- Ir: PBE mean density of states in a window of roughly ±0.4 eV centred on E$_{F}$ 0.998 states/eV per atom
- Ba2 Cu3 Lu1 O6 (P4/mmm, no. 123), +1% biaxial strain parallel to (110): r2SCAN mean density of states in a window of roughly ±0.4 eV centred on E$_{F}$ 0.389 states/eV per atom, total energy per atom referenced to zero strain 1.826 meV per atom, mean in-plane stress σ$_{∥}$ (positive = tensile) 1.863 GPa
- Ni1 W1 Zr1 (Imma, no. 74), alternating spin-up and spin-down (001) planes: r2SCAN mean density of states in a window of roughly ±0.4 eV centred on E$_{F}$ 1.076 states/eV per atom, max. atomic spin moment m$_{s}$ 0.337 Bohr magnetons, ΔE relative to the ferromagnetic (FM) start 24.68 meV per Ni atom
- Co1 Mn1 Ni2 (Pmmm, no. 47), uniaxial strain ∥ [100]: -1%: PBEsol mean density of states in a window of roughly ±0.4 eV centred on E$_{F}$ 1.284 states/eV per atom, max. atomic spin moment m$_{s}$ 2.810 Bohr magnetons, total energy per atom referenced to zero strain 1.041 meV per atom, uniaxial stress (tension positive) -2.967 GPa
- Ir1 O4 Ru1 (P2$_{1}$/c, no. 14), -3% biaxial strain parallel to (001): r2SCAN mean density of states in a window of roughly ±0.4 eV centred on E$_{F}$ 0.535 states/eV per atom, total energy per atom referenced to zero strain 29.62 meV per atom, mean in-plane stress σ$_{∥}$ (positive = tensile) -16.40 GPa
- Ge2 Si6 Ta1 W3 (C2/m, no. 12): r2SCAN mean density of states in a window of roughly ±0.4 eV centred on E$_{F}$ 0.210 states/eV per atom
- VW2NbS8 (Pmm2), +1.5% biaxial strain in the (010) plane: vdW-DF-C09 (remark: doubtful) mean density of states in a window of roughly ±0.4 eV centred on E$_{F}$ 0.440 states/eV per atom, max. atomic spin moment m$_{s}$ 0.000 Bohr magnetons
- Pd8 Si1 Ta3 (P-6m2, no. 187): r2SCAN mean density of states in a window of roughly ±0.4 eV centred on E$_{F}$ 0.661 states/eV per atom